- MnAl₄ (Cm), (021)-oriented surface, terminated by 2 Al, with MnAl₂ beneath: r²SCAN work function 4.25 eV
- Ti3GeC (Cmcm), (130) surface, ending in Ge over 3 Ti: r²SCAN work function 4.20 eV